Formula; Symmetry; System; Functional; Valence band maximum below the vacuum level [eV]
InGa₃PAs₃ (010) surface; No. 1; d_slab = 8.1 Å; DFT (PBEsol); 5.04